Calculated properties

Crystal & Space group & Case & Functional & Remark & Result \\
\hline
TiTaN2 & I41/amd & Cu migration by the vacancy mechanism, an ordered alloy, on N's site, paired with a vacancy of N & PBEsol on r2SCAN geometries & the same calculation in r2SCAN missed its lab check & activation energy of diffusion at a fixed vacancy concentration 1.95 eV \\
nitrided SiO₂/4H-SiC (polar faces) & - & O atom (bonded to 1 H at 0.97 Å and 1 Si at 1.60 Å with an angle of 125°; bonded to the added H; 1.2 Å into the amorphous SiO2 from the interface at the C face (000-1) of 4H-SiC) at interstitial H (charge 0; spin moment 1 μB; 1.0 Å into the amorphous SiO2 from the interface at the C face (000-1) of 4H-SiC) in a stack & PBEsol ΔSCF on HSE06 geometries & atoms' shifts narrowly missed their lab check; one small model of the interface; the mean of any spin-split line; the H stays a proton, with its electrons on the stack's own atoms & core-level O 1s binding-energy shift (relative to the same atom without the defect) -0.14 eV \\
wurtzite-structure AlN with 8.33% of its cation sites occupied by Lu & - & (0001) film, +3% epitaxial strain, one Al₄₄Lu₄N₄₈ SQS supercell & PBEsol & the same calculation in HSE06 missed its lab check & calculated band gap (counting any defect levels) 3.22 eV \\
reaction Al(N(CH3)2)2(Cp)* → Al(N(CH3)2)(Cp)* + N(CH3)2* on Al-terminated RuAl(100) & - & - & harmonic transition-state theory on rev-vdW-DF2 & this method missed its lab check on barriers & log10 of the forward rate constant in s⁻¹ (200 °C) 4.7; log10 of the forward rate constant in s⁻¹ (300 °C) 6.2; log10 of the forward rate constant in s⁻¹ (400 °C) 7.3; log10 of the backward rate constant in s⁻¹ (300 °C, per site at unit coverages) 9.9; log10 of the reaction probability per collision from the gas (300 °C) 0.0 \\
substitutional F on the O site in amorphous Ga-Zn-O (Ga:Zn = 2:1) & - & O site, first coordination shell in the undefected structure: 2 Ga (1.80, 1.84 Å) + 1 Zn (2.13 Å) & r2SCAN & a learned potential made the glass; not checked against measurements; one site in one model & reaction energy of filling the O vacancy (negative if favourable) (from ½F2, charge 0 when empty and +1 when filled, Fermi level at the conduction band minimum) -3.82 eV; reaction energy of filling the O vacancy (negative if favourable) (from ½F2, charge +2 when empty and +1 when filled, Fermi level at the conduction band minimum) -4.26 eV \\
amorphous Si3N4 with 4.3 NH2 and 4.3 NH per nm² & - & reaction [C2H3O2]* + MoO2Br2 → Br* + [C2H3O2]MoO2Br at a full inhibitor layer of acetic acid (bound by AcOH + NH2* → C2H3O2* + NH3; 4.3 per nm²), 1.16 nm² cell, gas at 10 Pa & transition-state theory on r2SCAN+rVV10 & not checked against measurements; from a constrained structure, not a true saddle; its edge-sharing tetrahedra may be unusually reactive; one patch of a glass that a learned potential made; the slab has a lower form; with estimated vibrations & log10 of the prefactor of the reaction from the adsorbed state in s⁻¹ (400 °C) 13.2; log10 of the rate constant of the reaction from the adsorbed state in s⁻¹ (400 °C) -5.2 \\
InGaZnO₄ in a low-density amorphous state at 5.53 g/cm³ & - & Ga atom (bonded to 4 O; 3.92 Å from the defect) at an O vacancy (charge 0; the missing O was bonded to 1 Ga and 3 Zn; nearest metals Zn at 1.7 Å, Ga at 1.8 Å, Zn at 2.2 Å, Zn at 3.3 Å and Zn at 3.5 Å) & LAK on r2SCAN geometries & such values missed their lab check; a learned potential made the glass & quadrupole coupling C_Q of ⁷¹Ga 21.6 MHz \\
the aqueous cleavage of the Sn-O bond of Sn(OH)3-OSn(OH)3 (a cluster model of SnO2) by acid hydrolysis with H3O⁺ & - & no further explicit waters, etchant at 1 mol/L, hydrolysis & B3LYP-D4/C-PCM & this method missed its lab check; the metal has fewer neighbors than in many solids, so may react far more easily than its film; the metal may hold too few waters; with so few waters the separated reactants lie too high, so the etchant seems too reactive; ωB97M-V's barriers on metals are below measured ones; forms with a further bridge, which can be much lower, were left out & Gibbs energy rise at 25 °C (between the two points that set ωB97M-V's barrier) 42.6 kJ/mol \\
the gas-phase dissociative ionization e⁻ + MoCp2Me2 → MoCp2Me⁺ + CH3 + 2 e⁻ & - & - & PBE0-D3(BJ)//ωB97X-D3(BJ) & not checked against measurements; a ground state's spin is unsure & thermochemical threshold energy at 0 K 7.55 eV \\
a-SiO₂ slab with 4.1 surface OH per nm² & - & reaction C6H4N3* + H2 → benzotriazole + H* at a full inhibitor layer of benzotriazole (bound by benzotriazole + OH* → C6H4N3* + H2O; 2.1 per nm²), 1.45 nm² surface unit cell, gas-phase pressure of 10 Pa & transition-state theory on r2SCAN+rVV10 & this method missed its lab check on layers' densities and losses; one patch of a glass that a learned potential made; the slab has a lower form & log10 of the rate constant of desorption of the gaseous product in s⁻¹ (250 °C) 9.8; log10 of the reaction probability per collision (250 °C) -17.7 \\
La+Nb co-substituted HfO₂ with the tetragonal P42/nmc structure (cation-site fractions: 12.5% La, 12.5% Nb) & - & zero stress, one Hf₂₄La₄Nb₄O₆₄ special quasirandom structure (SQS) & LDA & the same calculation in r2SCAN+rVV10 missed its lab check & energy relative to the polar Pca21 phase -28.3 meV per formula unit \\
β-Ga₂O₃ & C2/m & H–Si complex (Hᵢ–Si_Ga), charge 0, on the Ga site with 4 O at 1.84 to 1.87 Å, atom: O with 1 Si at 1.73 Å and 3 Ga at 2.06 to 2.26 Å, 1.7 Å from the defect & r2SCAN ΔSCF & such values missed their lab check & core-level O 1s binding-energy shift (relative to the same site in the perfect crystal) 0.04 eV; core-level O 1s binding-energy shift (relative to the mean over O's sites in the perfect crystal) 0.14 eV; initial-state part of the O 1s shift (relative to the same site in the perfect crystal) -0.06 eV; final-state (screening) part of the O 1s shift (relative to the same site in the perfect crystal) 0.10 eV \\
rs-MgO (16-f.u. supercell, 4 Mg replaced with Be) & - & one quasi-random cell, (001) film clamped to the lattice of VN, space group P1, pseudocubic axes a ≤ b, single domain at 0 K and fixed strain & LDA & the same calculation in r2SCAN+rVV10 missed its lab check; r2SCAN+rVV10 misses the rise in permittivity seen in real (Be,Mg)O films & mean static permittivity 10.2; static permittivity normal to the film 11.7; static permittivity along a 8.88; static permittivity along b 10.1; static permittivity along c 11.7 \\
Ru & P6₃/mmc & 1/3[1̄21̄0](101̄0) slip, 3% compressive strain normal to the plane, including the work done against the constant normal stress & PBEsol on r2SCAN geometries & not checked against measurements & unstable stacking fault energy (also relaxed sideways) 1572 mJ/m² \\
amorphous In-Ga-Zn oxide (In:Ga:Zn = 1:1:4) & - & O atom (bonded to 1 In, 1 Ga and 2 Zn at 1.82 to 2.53 Å), defect-free, quenched sample 4 & HSE06 on r2SCAN geometries & such values missed their lab check; a learned potential made the glass & quadrupole coupling C_Q of ¹⁷O -3.76 MHz \\
the gas-phase oxidative addition Co(CH2CHCH2)(CO)2 + NH3 → CoH(CH2CHCH2)(NH2)(CO)2 & - & - & ωB97M-V//ωB97X-D3(BJ) & - & Eckart tunneling factor at the highest transition state (100 °C) 1.6; Eckart tunneling factor at the highest transition state (200 °C) 1.4; Eckart tunneling factor at the highest transition state (300 °C) 1.2; Eckart tunneling factor at the highest transition state (400 °C) 1.2 \\
the asymmetric 48.2° grain boundary (5 -7 1)/(-1 -1 1) (Σ15) in fcc Rh & - & - & LAK + Landauer transport & the same calculation in r2SCAN missed its lab check; a lower structure may exist & specific resistance 0.420 fΩ m²; mean electron reflection probability (incident from the (5 -7 1) grain) 50.3 %; mean electron reflection probability (incident from the (-1 -1 1) grain) 47.8 %; Landauer conductance per area 1.168 ×10¹⁵ S/m² \\
dissociation of gas-phase HfHF₃⁺ into HfF₃⁺ and H & - & - & ωB97M-V//ωB97X-D3(BJ) & not checked against measurements & dissociation energy at 0 K 0.29 eV \\
polar orthorhombic (Pca21) ZrO₂ with Y on 6.25% of the cation sites and compensating vacancies on 1.56% of the O sites & - & biaxially strained (-1%) (001) film, single Zr₃₀Y₂O₆₃ SQS, coherent polarization reversal, O-crossing path through Pbcm (cation planes traversed) & PBEsol & the same calculation in r2SCAN+rVV10 missed its lab check; real films switch at far lower fields & intrinsic coercive field from the path's steepest slope (forward) 16.0 MV/cm; intrinsic coercive field from the path's steepest slope (backward) 15.2 MV/cm \\
zinc-blende GaAs & F-43m & Na on Ga's site, charge -2, no free-carrier scattering, 1e20 defects/cm³ & PBEsol (partly with r2SCAN force constants) + T-matrix and Boltzmann transport & the same calculation in r2SCAN missed its lab check on dopants that give free carriers; the defect's scattering is probably a little low; rough, as an atom is too loosely held to be harmonic & mean phonon-defect scattering rate from the force-constant change alone (0.5 THz) 0.54 ns⁻¹; mean phonon-defect scattering rate from the force-constant change alone (1 THz) 370 ns⁻¹; mean phonon-defect scattering rate from the force-constant change alone (1.5 THz) 60 ns⁻¹; mean phonon-defect scattering rate from the force-constant change alone (2 THz) 86 ns⁻¹; mean phonon-defect scattering rate from the force-constant change alone (3 THz) 61 ns⁻¹; mean phonon-defect scattering rate from the force-constant change alone (4 THz) 32 ns⁻¹ \\
gas-phase reaction Hf(CH3O)3Cp + HOSiH2OSiH2OH → Hf(OSiH2OSiH2OH)(CH3O)3 + CpH & - & path: direct proton transfer from the second OH; second reactant: a molecular model of a pair of neighbouring silanols; surface modeled: silica & PBE0-D3(BJ)//ωB97X-D3(BJ) & not checked against measurements & transition-state enthalpy at 298 K (relative to the separated reactants, singlet path, step 2 of 2) -7.7 kJ/mol \\
monoclinic ZrO2 & P21/c & Co on Zr's site, in its lowest form at each charge & DD-r2SCAN & not checked against measurements & relaxation volume (charge 0) -1.1 Å³ \\
bromine-doped 2H-WS₂ (P63/mmc) at a doping concentration of 2.3×10²¹ cm⁻³ (6.25% of S sites) & - & bulk layered compound, periodic impurities in the neutral charge state, lattice vectors from r2SCAN+rVV10 before doping, SOC off & LAK on r2SCAN+rVV10 geometries & the same calculation in HSE06 missed its lab check & calculated change in the band gap on doping (between the host-like band edges) -0.187 eV \\
wurtzite ZnO & P6₃mc & vacancy–Si complex (v_Zn–Si_Zn), charge +2, spin 1, about Cs symmetry, nucleus: Zn with 4 O at 1.94 to 2.00 Å, 2.0 Å from the atom with the most spin, mean of 2 alike, the lower in isotropic coupling's size of 2 such & PBEsol on HSE06 geometries & the isotropic part lacks core polarization & isotropic ⁶⁷Zn hyperfine coupling a -8.10 MHz; axial ⁶⁷Zn hyperfine coupling b (A∥ = a + 2b) -1.12 MHz \\